We ran RPBE on P GB diffusion, Σ5 (001) twist boundary in fcc Ir (remark: the same calculation in r2SCAN missed its lab check) and found that its vacancy-mediated migration barrier of substitutional P on Ir sites along [310], as an P–vacancy pair is 1.45 eV, its vacancy-mediated migration barrier of substitutional P on Ir sites along [-130], as an P–vacancy pair is 1.26 eV, its P interstitial/interstitialcy migration energy, [310] direction is 1.53 eV and its P interstitial/interstitialcy migration energy, [-130] direction is 1.52 eV.